DFT results

| Crystal | Functional | Remark | n at 1550 nm |
|---|---|---|---|
| amorphous Ge23Sb23Ga13Se41 | r2SCAN with HSE06's shift | a learned potential made the glass | 3.971 |